{"compound": "R-3c Ga2O3(0001) on P-3m1 Ge2Sb2Te5(0001)", "method": "r²SCAN+rVV10", "work of separation W_sep [J/m2]": 0.444, "closest atomic contact across the interface [Å]": 2.88, "potential step due to the interface dipole [eV]": 0.912}